Simulation summary

At the r2SCAN level, Y$_2$PaRu$_2$ (C2/c) shows an E$_f$ of -0.53 eV per atom.

At the r2SCAN level, Ba$_6$Mg$_{12}$Bi$_{11}$Sb (P31m) shows an E$_f$ of -0.81 eV per atom.

At the r2SCAN level, CuBe$_2$GaTe$_4$ (I$\bar{4}$2m) shows an E$_f$ of -0.39 eV per atom.

At the r2SCAN level, Cr$_3$N$_2$ (I4/mmm) shows an E$_f$ of -0.61 eV per atom.

At the r2SCAN level, Ag$_6$GeO$_4$(SO$_4$) (I4$_1$/amd) shows an E$_f$ of -0.86 eV per atom.

At the r2SCAN level, HfZrB$_4$ (P6/mmm) shows an E$_f$ of -1.07 eV per atom.

At the r2SCAN level, ScCoB$_4$ (Cmmm) shows an E$_f$ of -0.65 eV per atom.

According to optB86b-vdW, LiBi$_2$ (I4/mmm) has an E$_f$ of -0.21 eV per atom.

At the r2SCAN+rVV10 level, Ra$_6$Pt$_2$TlBi (Pmc2$_1$) shows an E$_f$ of -0.67 eV per atom.

According to optB86b-vdW, Ge3SiS8 (I-4) has an E$_f$ of -0.42 eV per atom.

At the r2SCANh level, HgAlSbTe (Pmm2) shows an E$_f$ of -0.24 eV per atom.

According to r2SCAN+rVV10, RbGaTe$_2$ (C2/m) has an E$_f$ of -0.82 eV per atom.